Calculated properties

Ca₂Fe₂TaN₅ (Cmc2₁); DFT (r2SCAN); E_form: -0.91 eV atom⁻¹
CrNiSi2 (P21/m); DFT (r2SCAN); E_form: -0.21 eV atom⁻¹
Ni₂AlSi (P6₃/mmc); DFT (r2SCAN); E_form: -0.58 eV atom⁻¹
BaMn3Se4 (P-43m); DFT (r2SCAN); E_form: -1.12 eV atom⁻¹
CaZr₅C₃ (P1̄); DFT (r2SCAN); E_form: -0.68 eV atom⁻¹
BaGa₂TiO₆ (P2₁/c); DFT (r2SCAN); E_form: -2.73 eV atom⁻¹
LiTiV₂S₄ (P3̄m1); DFT (r2SCAN); E_form: -1.43 eV atom⁻¹
lanthana (R3̄m); DFT (r2SCAN); E_form: -3.46 eV atom⁻¹ [expt.: La2O3 (hexagonal, P-3m1): formation enthalpy = -428.7 kcal/mol (298.15 K)]
AgInI₂ (I4/mcm); DFT (r2SCAN); E_form: -0.41 eV atom⁻¹
Co₃ZnAl₂ (P4/mmm); DFT (PBEsol); E_form: -0.42 eV atom⁻¹
Ag(HF)(NO₃) (P2₁2₁2₁); DFT (r2SCAN); E_form: -0.67 eV atom⁻¹
YCo (Pnma); DFT (r2SCAN); E_form: -0.09 eV atom⁻¹
Al₂GeO₅ (C2/c); DFT (r2SCAN); E_form: -2.73 eV atom⁻¹
Cr₂InAs₃ (Pmn2₁); r²SCAN+rVV10; E_form: -0.31 eV atom⁻¹
Ba₆AuScHf₂Ti₂O₁₈ (Immm); DFT (r2SCAN); E_form: -3.12 eV atom⁻¹
Y₂Mn₃P₄ (P3̄m1); r²SCAN+rVV10; E_form: -1.08 eV atom⁻¹
Pd2Si (I4/mmm); DFT (r2SCAN); E_form: -0.62 eV atom⁻¹ [expt.: Pd2Si (P-62m): formation enthalpy = -240.2 kJ/mol]
ScNbF₇ (Cmmm); r²SCAN+rVV10; E_form: -3.72 eV atom⁻¹
Ni₄Pd₁₃Sn₃ (P4mm); DFT (r2SCAN); E_form: -0.28 eV atom⁻¹
Ga₃Bi₅ (P2/m); r²SCAN+rVV10; E_form: 0.01 eV atom⁻¹
SrIrO₄ (P2/c); DFT (r2SCAN); E_form: -1.59 eV atom⁻¹
U₂Nb (P6₃/mmc), non-spin-polarized; DFT (r2SCAN); E_form: -0.04 eV atom⁻¹
CaPd₂O₂(SeO₄) (Pnma); DFT (r2SCAN); E_form: -1.10 eV atom⁻¹
CuHfSnO5 (Cc); r²SCAN+rVV10; E_form: -2.21 eV atom⁻¹